DFT results

harmonic transition-state theory on rev-vdW-DF2 predicts that the reaction Ir(EtCp)(chd)* + O* → Ir(cyclo[C(CHCH3)CHCHCHCH])(chd)* + OH* on Ir(111) (chd: 1,3-cyclohexadiene) (remark: this method missed its lab check on barriers) has a log10 of the forward reaction rate per site in s⁻¹ at unit coverages and 200 °C of 0.8, a log10 of the forward reaction rate per site in s⁻¹ at unit coverages and 300 °C of 3.2, a log10 of the forward reaction rate per site in s⁻¹ at unit coverages and 400 °C of 4.9 and a log10 of the reverse reaction rate per site in s⁻¹ at unit coverages and 300 °C of -19.4.